DFT results

## ordered In₀.₂Ga₀.₈Sb (space group R3m), ε_biax = +2% in the (0001) plane
DFT-PBEsol results
volume: 30.6 Å³/atom

## TiSnS4 (space group Imma)
SevenNet-l3i5 (machine-learned potential) results
energy of formation: -0.81 eV/atom

## Ta3NbO10 (space group Pm)
DFT-PBEsol results
volume: 13.8 Å³/atom

## ordered Ta₀.₂₅Nb₀.₇₅N (space group Pmm2)
LAK results
volume: 11.1 Å³/atom

## TiZrHfGeO₈ (space group I-4), -0.75% uniaxial deformation along [001]
DFT-PBEsol results
lattice constant a: 4.915 Å
lattice constant c: 10.35 Å
density: 6.883 g/cm³
mean distance to the nearest neighbour: 1.875 Å
shortest distance from Ti to its first shell of neighbours: 1.857 Å
longest distance from Ti to its first shell of neighbours: 1.857 Å

## Ag₅In₃O₄ (space group Cmmm)
DFT-PBEsol results
density of states within about 0.4 eV of the Fermi level: 0.174 states/eV per atom

## ZnGePAs (space group R3m), ε_biax = +2% in the (0001) plane
DFT-PBE results
volume: 22.9 Å³/atom

## ordered Hf₀.₅Ti₀.₅Si₂ (space group Amm2), +1.5% [100] uniaxial strain, lateral dimensions fixed
LDA (VWN) results
calculated band gap: 0.00 eV

## Ti₄GaC₂Bi (space group P-6m2)
PET-OMat-S (machine-learned potential) results
bulk modulus: 117 GPa

## ordered Sn₀.₁₂₅Si₀.₈₇₅ (space group Amm2)
DFT-r2SCAN results
density: 3.011 g/cm³
mean distance to the nearest neighbour: 2.381 Å
lattice constant a: 3.939 Å
lattice constant b: 7.896 Å
lattice constant c: 11.18 Å
mean distance from the Sn site to its 4 nearest neighbours: 2.521 Å

## Hf₂BiLiO₆ (space group Fm-3m)
MACE-MPA-0 (machine-learned potential) results
longitudinal speed of sound in a polycrystal: 5.721 km/s
transverse speed of sound in a polycrystal: 2.923 km/s
elastic Debye temperature: 406.7 K

## D022 TiAl3 (space group I4/mmm), +3% biaxial strain in the (001) plane
DFT-PBEsol results
remark: doubtful
energy relative to the unstrained cell: 21.02 meV/atom

## SnMgPb₄Te₆ (space group P-3m1), with the lattice vectors of Pb₄CdSnTe₆
DFT-PBE results
shear modulus (Hill average): 21.53 GPa
Young's modulus (Hill average): 54.42 GPa
elastic constant C11: 63.66 GPa
elastic constant C12: 22.86 GPa
elastic constant C13: 28.48 GPa

## PdAuSn8 (space group C222), -1.5% biaxial strain in the (100) plane
DFT-r2SCAN results
longest distance from Pd to its first shell of neighbours: 2.811 Å
strain normal to the (100) plane: 1.775 %

## rutile NiF2 (space group P42/mnm), +1.6% biaxial strain in the (001) plane
rSCAN results
net moment: 0.00 μB/atom

## ordered Ge₀.₂Si₀.₈ (space group R3m)
GFN1-xTB (tight binding) results
volume: 22.4 Å³/atom